MgVF4 (space group I41md) / r²SCAN+U / mass density 3.58 g/cc / formation energy with respect to competing phases 5 meV per atom
Li2YScO4 (space group P2/c) / DFT-r2SCAN / mass density 3.87 g/cc / formation energy with respect to competing phases 33 meV per atom / cohesive energy per atom 6.01 eV atom⁻¹
Ba3Al4 (space group Immm) / DFT-r2SCAN / mass density 3.46 g/cc / formation energy with respect to competing phases 78 meV per atom / cohesive energy per atom 3.14 eV atom⁻¹ / DOS(EF) 0.74 per eV per atom
post-aragonite calcium carbonate (space group Pmmn) / r²SCAN+rVV10 / mass density 3.23 g/cc / formation energy with respect to competing phases 131 meV per atom / cohesive energy per atom 6.05 eV atom⁻¹ [observed: CaCO3 (R-3c): cohesive energy = 2849.3 kJ/mol (298 K, standard enthalpy of atomisation); CaCO3 (calcite, R-3c): density = 2.72 g/cm³ (from specific gravity)]
Co3FeO4 (space group P21) / r²SCAN+U / mass density 5.11 g/cc
Li3ScCl6 (space group C2/m) / DFT-r2SCAN / mass density 2.23 g/cc / formation energy with respect to competing phases 3 meV per atom / cohesive energy per atom 3.87 eV atom⁻¹
Li14Ba2Pt3 (space group R32), no spin / DFT-r2SCAN / mass density 4.22 g/cc / cohesive energy per atom 2.53 eV atom⁻¹ / DOS(EF) 0.33 per eV per atom
B2O3 (space group Cmcm) / r²SCAN+rVV10 / mass density 2.44 g/cc / formation energy with respect to competing phases 45 meV per atom / cohesive energy per atom 6.77 eV atom⁻¹ [observed: B2O3 (amorphous): density = 1812 kg/m³ (298 K); B2O3 (phase not stated): cohesive energy = 3145.7 kJ/mol (298 K, enthalpy of atomisation at 298.15 K)]
ScMg2Cu (space group P4/nmm) / DFT-r2SCAN / mass density 3.41 g/cc / formation energy with respect to competing phases 25 meV per atom / cohesive energy per atom 2.96 eV atom⁻¹ / DOS(EF) 0.56 per eV per atom
Na2Ag3SbO8 (space group R-3) / DFT-r2SCAN / mass density 5.24 g/cc / formation energy with respect to competing phases 34 meV per atom / cohesive energy per atom 3.47 eV atom⁻¹
SrLaNi10 (space group P6/mmm) / DFT-r2SCAN / mass density 8.02 g/cc / formation energy with respect to competing phases 19 meV per atom / cohesive energy per atom 4.46 eV atom⁻¹ / DOS(EF) 0.74 per eV per atom
BaSO4 (space group P21/m) / DFT-PBE / mass density 4.23 g/cc / formation energy with respect to competing phases 26 meV per atom / cohesive energy per atom 5.11 eV atom⁻¹ [observed: BaSO4 (Pnma): cohesive energy = 2929 kJ/mol (298 K, enthalpy of atomisation at 298.15 K); BaSO4 (rhombic, Pnma): density = 4.5 g/cm³]
Cu5FeS4 (space group P-42m) / DFT-r2SCAN / mass density 5.26 g/cc / formation energy with respect to competing phases 49 meV per atom / cohesive energy per atom 3.90 eV atom⁻¹ [observed: Cu5FeS4 (metastable bornite (cubic)): density = 5.091 g/cm³ (298 K, X-ray diffraction)]
TiWBr6 (space group P42/m) / r²SCAN+U / mass density 4.37 g/cc / formation energy with respect to competing phases 35 meV per atom
Gd2TeSe2 (space group Immm) / r²SCAN+rVV10 / mass density 6.10 g/cc / formation energy with respect to competing phases 32 meV per atom / cohesive energy per atom 5.26 eV atom⁻¹
PmPd6Zn (space group Fm-3m) / DFT-r2SCAN / mass density 10.83 g/cc / formation energy with respect to competing phases 72 meV per atom / DOS(EF) 0.62 per eV per atom
K2Ge2TeO8 (space group C2/m) / r²SCAN+rVV10 / mass density 4.42 g/cc / formation energy with respect to competing phases 120 meV per atom / cohesive energy per atom 4.36 eV atom⁻¹
BaIn2SiS6 (space group Cc) / r²SCAN+rVV10 / mass density 3.91 g/cc / cohesive energy per atom 4.22 eV atom⁻¹
PaPt2In (space group P63/mmc) / DFT-r2SCAN / mass density 14.97 g/cc / formation energy with respect to competing phases 27 meV per atom / cohesive energy per atom 5.95 eV atom⁻¹ / DOS(EF) 0.73 per eV per atom
NaLiZn2N2 (space group R-3m) / DFT-r2SCAN / mass density 4.01 g/cc / cohesive energy per atom 2.71 eV atom⁻¹ / DOS(EF) 0.007 per eV per atom
MnAs2O7 (space group C2) / r²SCAN+U / mass density 4.53 g/cc / formation energy with respect to competing phases 20 meV per atom
MnGeF8 (space group Imm2) / r²SCAN+U / mass density 4.13 g/cc / formation energy with respect to competing phases 24 meV per atom
Mg2BeAs2 (space group P-4m2) / DFT-r2SCAN / mass density 3.45 g/cc / formation energy with respect to competing phases 241 meV per atom / cohesive energy per atom 2.97 eV atom⁻¹
LiCu3TiS4 (space group P-43m) / r²SCAN+rVV10 / mass density 3.85 g/cc / formation energy with respect to competing phases -27 meV per atom / cohesive energy per atom 4.43 eV atom⁻¹